Simulation summary

A (11$\bar{2}$0) slab of Sr$_2$PdGa$_3$ in #187 (8.7 Å film) was studied in HSE, where its computed bandgap energy equals 0.0 eV.
Within rev-vdW-DF2, a two-dimensional crystal of Sb$_6$S$_4$Te$_5$ in #12 (2 layers) is found to have a computed bandgap energy of 0.5 eV.
ScGeSe3 in Cmc21 was studied in HSE, where its computed bandgap energy equals 0.0 eV.
A (010) slab of KTl$_2$Br$_3$ in #71 (13.1 Å film) was studied in HSE, where its computed bandgap energy equals 4.0 eV.
The (110) surface of NbNiCuAl in F-43m (4.2 Å film) was studied in HSE, where its computed bandgap energy equals 0.0 eV.
Within MS-B86bl, thenardite-type Cd$_2$SiO$_4$ is found to have a computed bandgap energy of 1.9 eV.
MnCoFe$_6$Pt$_2$Ni$_6$ in #8 was studied in HISS, where its computed bandgap energy equals 0.0 eV.
Within GAM, a (11$\bar{2}$0) slab of LaZnAsN in #186 (6.0 Å film) is found to have a computed bandgap energy of 0.0 eV.
Within GGA-PBEsol, a (010) slab of PtNiCu$_3$ in #44 (3.5 Å film) is found to have a computed bandgap energy of 0.0 eV.
Within HSE, SrNi$_3$O$_4$ in #223 (remark: doubtful) is found to have a computed bandgap energy of 1.7 eV.
VTaO$_4$ in #14 was studied in LDA, where its computed bandgap energy equals 0.0 eV.
TlNO$_2$ in #152 was studied in HSE, where its computed bandgap energy equals 2.9 eV.
Within r²SCAN, the (100) surface of HfSi2C3 in Imm2 (6.4 Å film) is found to have a computed bandgap energy of 1.2 eV.
Within HSE, the (100) surface of CaNiSi3 in I4mm (6.1 Å film) is found to have a computed bandgap energy of 0.0 eV.
A (100) slab of Mg$_2$Pd$_5$Al in #55 (8.1 Å film) was studied in HISS, where its computed bandgap energy equals 0.0 eV.
Within LDA, Y$_2$CuAgSe$_4$ in #6 is found to have a computed bandgap energy of 1.1 eV.
TaVMoC$_2$ in #160 was studied in HSE, where its computed bandgap energy equals 0.0 eV.
Within HSE, a (001) slab of WV$_2$O$_6$ in #136 (4.3 Å film) (remark: doubtful) is found to have a computed bandgap energy of 1.3 eV.
MgHgZn2S4 in R3m was studied in HSE, where its computed bandgap energy equals 2.0 eV.
Within N12, a (110) slab of ordered Mg$_{0.5}$Hg$_{0.5}$Te in #122 (9.1 Å film) is found to have a computed bandgap energy of 1.5 eV.
As measured, bulk CuI (sphalerite, F-43m) has a band gap of 3.06 eV (298 K). Within SCAN, a two-dimensional crystal of beta-CuI in #164 (3 layers) is found to have a computed bandgap energy of 2.1 eV.
Within HSE, a (100) slab of TiMo$_6$ in #69 (6.3 Å film) is found to have a computed bandgap energy of 0.0 eV.
Within r²SCAN, NaO$_3$ in #44 is found to have a computed bandgap energy of 0.0 eV.
The (110) surface of BaScAuS3 in Cmcm (3.8 Å film) was studied in GGA-PBEsol, where its computed bandgap energy equals 1.5 eV.
A (010) slab of Cs$_2$PdAuO$_4$ in #38 (13.0 Å film) was studied in GGA-PBEsol, where its computed bandgap energy equals 0.0 eV.
Within HSE, a (010) slab of Ba$_2$NiB$_2$O$_6$ in #12 (7.9 Å film) is found to have a computed bandgap energy of 3.8 eV.
Hf$_2$Ni$_2$BiSb in #12 was studied in N12, where its computed bandgap energy equals 0.0 eV.
Pt$_6$Cu$_5$Al in #65 was studied in GGA-PBEsol, where its computed bandgap energy equals 0.0 eV.
Within HSE, a (11$\bar{2}$0) slab of SrAuAs in #187 (8.8 Å film) is found to have a computed bandgap energy of 0.4 eV.
MgY$_2$CoO$_6$ in #148 was studied in r²SCAN+rVV10 (remark: doubtful: the run may have ended in a false, metastable or unconverged electronic or spin state), where its computed bandgap energy equals 0.0 eV.
Within HSE, a (100) slab of SrCa$_2$Pd$_2$ in #127 (11.8 Å film) is found to have a computed bandgap energy of 0.0 eV.
A (11$\bar{2}$0) slab of PdSnSe$_2$ in #166 (3.9 Å film) was studied in GGA-PBEsol, where its computed bandgap energy equals 0.0 eV.